DFT results

r²SCAN+rVV10 gives Cu3(TeO3)2Cl2 (C2/m, No. 12) a magnitude of the spin contribution to the copper magnetic moment in the presence of SOC of 0.62 μB.